First-principles data

With transition-state theory on ωB97M-V//r2SCAN+rVV10, we obtain for AlCl3 adsorbed on a full inhibitor layer of (dimethylamino)trimethylsilane (bound by SiMe3(NMe2) + H* → SiC3H9* + C2H7N; 2.8 per nm²) on a-SiO2 (4.1 OH/nm²) (1.45 nm² surface unit cell, gas-phase pressure of 10 Pa) (remark: not checked against measurements; one patch of a glass that a learned potential made; the slab has a lower form; with estimated vibrations) a common logarithm of the fraction of sites occupied by the intact molecule at equilibrium at 250 °C, disregarding reactions of -5.2.

With RPBE, we obtain for a single Cu adatom on W(110) with Ta in a quarter of its top layer (remark: not checked against measurements; the added element's arrangement is assumed) a minimum activation energy for surface diffusion by hopping of 0.404 eV.

With rev-vdW-DF2//r2SCAN+rVV10, we obtain for the reaction 1/2 H2(g) → H(surface) on bare InP(110) following hydrogen adsorption, 2.7 × 10¹⁴ cm⁻² H added (surface unit cell of 1.47 nm²) (remark: r2SCAN+rVV10 missed its lab check on metals) an integral reaction energy at this coverage, averaged from zero coverage of -0.11 eV and an avg. reaction energy, initial coverage 1.4 nm⁻², final coverage as stated of 0.00 eV.

With r2SCAN+rVV10, we obtain for HfCl4 adsorbed on amorphous Si2N2O (1.7 NH2/nm², 3.4 OH/nm², 3.4 NH/nm²) (1.18 nm² surface unit cell) (remark: includes a surface proton's move; one patch of a glass that a learned potential made; the slab has a lower form) a nearest-neighbour distance from the molecule's Hf to surface O of 1.91 Å, a nearest-neighbour distance from the molecule's Cl to surface H of 2.24 Å, a maximum Hf-Cl bond elongation upon adsorption of 8 % and a net QTAIM (Bader) charge of the adsorbed species of -0.22 e.

With PBEsol ΔSCF on r2SCAN+rVV10 geometries, we obtain for a Cl atom (in a molecule with no bond to the surface; accepting 2 H bonds from O) of intact adsorbed SiMe3Cl on a-InGaZnO4 (6.9 OH/nm²) (areal coverage of 0.86 per square nanometer) (remark: its lab check passed, but had no case like this; one small patch, and a learned potential made the glass; the surface is metastable, as it has a lower form; partly dissociated, with a bond stretched by over 18%; at best metastable, as a reacted form is lower) a Cl 2p3/2 core-electron binding energy (CEBE) from the adsorbate-free substrate's vacuum level on a scale anchored to one measured line of 202.46 eV.

Calculations on carborundum (SiC) (F-43m) (tensile loading in the [110] direction, uniaxial stress state) with RPBE (remark: not checked against measurements) yield an engineering tensile strain at peak stress of 30 %.

With PBEsol ΔSCF on r2SCAN+rVV10 geometries, we obtain for an N atom (in C6H18HfN3; bonded to 2 C and Hf; N-C 1.45 Å, N-Hf 2.02 Å) of the adsorbed product of the step N-H* + Hf(NMe2)4 → N-Hf(NMe2)3* + HNMe2 on amorphous Si3N4 with 4.3 NH2 and 4.3 NH per nm² (coverage 0.86 per nm²) (remark: its lab check passed, but had no case like this; one small patch, and a learned potential made the glass; the surface is metastable, as it has a lower form; the product may have lower forms) a N 1s core-electron binding energy (CEBE) from the adsorbate-free substrate's vacuum level on a scale anchored to one measured line of 402.37 eV and a ΔE_B(N 1s) relative to the substrate line of 1.20 eV.

Calculations on gaseous 2-C5F8⁻ (doublet, anion of: octafluoro-2-pentyne) with ωB97X-D3(BJ) yield a lowest net atomic charge on F from Hirshfeld population analysis of -0.12 e, a maximum Hirshfeld partial charge among the F atoms of -0.08 e, a lowest net atomic charge on C from Hirshfeld population analysis of -0.28 e, a maximum Hirshfeld partial charge among the C atoms of 0.18 e, a lowest Hirshfeld spin population among the fluorine atoms of 0.00 and a maximum Hirshfeld spin population on a single F atom of 0.01.

Calculations on an ordered monolayer of the thiol C7H8S (R-SH → RS* + H*, R = benzyl, H* on a surface anion) on pristine m-HfO2(-111) (coverage 4.58 molecules nm⁻², 2 per surface cell) with rev-vdW-DF2 (remark: this kind of calculation missed its lab check; such changes were mostly too negative; protons moved, so the layer isn't quite the equation's product) yield a WF shift vs. uncoated substrate (flat-band vacuum-level step) of -0.82 eV.

Calculations on the elementary step CH2OH* + * → CHOH* + H* on Ni(111) with optB88-vdW//rev-vdW-DF2 (remark: the same calculation in rev-vdW-DF2 missed its lab check) yield a reaction barrier measured from the adsorbed reactant of 0.48 eV.

With scalar-relativistic PBE0, we obtain for an isolated pair of neutral B and Kr atoms (lowest electronic state found, head-on collision, by centre-of-mass energy) (remark: not checked against measurements) a distance of closest approach at 1000 eV of 0.3645 Å and a distance of closest approach at 3000 eV of 0.2177 Å.

With HSE06+rVV10 on r2SCAN+rVV10 geometries, we obtain for Sn single atom + V_S(top) in free-standing 1T-TiS2 monolayer (remark: the same calculation in r2SCAN+rVV10 missed its lab check) an E_b at the lowest-energy site, relative to the free atom (positive = bound) of 3.07 eV, an energy at the top of the pass-through barrier, relative to the atom far from the sheet of -0.14 eV, a relative energy of the deepest site (zero: adatom on pristine sheet) of 0.07 eV and an energy at the top of the pass-through path measured from the adatom state on the pristine monolayer of 3.01 eV.

Calculations on a Cl atom (in ClSi; bonded to Si) of reacted SiCl2 (split into ClSi (on Ir) and Cl (on Ir)) on bare (111)-oriented iridium surface (areal coverage of 0.98 per square nanometer) with r2SCAN ΔSCF on r2SCAN+rVV10 geometries (remark: not checked against measurements; other products may be lower) yield a Cl 2p3/2 CLS vs. Si-bonded Cl in gas-phase SiCl2 (WF of the adsorbate-free surface added) of -1.47 eV, a Cl 2p3/2 initial-state shift vs. Si-bound Cl in SiCl2(g), adsorbate-free surface work function added of 0.78 eV and a final-state contribution to the Cl 2p3/2 core-level shift relative to Cl bonded to Si in gas-phase SiCl2, with the work function of the adsorbate-free surface added of -2.25 eV.

Calculations on an isolated system of one neutral sulfur atom and one neutral tellurium atom (lowest-energy state found, separate α and β spatial orbitals) with scalar-relativistic r2SCAN yield a net number of unpaired electrons at 0.8 Å of 2, a net number of unpaired electrons at 0.9 Å of 2, a net number of unpaired electrons at 1 Å of 2, a net number of unpaired electrons at 1.1 Å of 2, a net number of unpaired electrons at 1.2 Å of 2 and a net number of unpaired electrons at 1.3 Å of 2.

With r2SCAN, we obtain for a fluorine interstitial defect (F_{i}) in anatase titanium(IV) oxide (in the lowest-energy configuration along its migration path) (remark: a rival form or path lies close; not checked against measurements) a V_rel (q = +1, E_F = VBM) of 5.2 Å³ and a trace of the relaxation volume tensor for q = +1, E_F at the CBM of 4.6 Å³.

With r2SCAN on r2SCAN+rVV10 geometries, we obtain for a C atom (bonded to 3 H and C) of intact adsorbed BuOH on bare Ru(0001) (coverage 0.99 per nm²) an atoms-in-molecules (AIM) charge on C in the ground state of -0.02 e, a Bader charge on core-ionised C, counting the hole's positive charge of -1.13 e and an adsorbate Bader electron gain in the core-hole state (overstates charge transfer) of 0.33.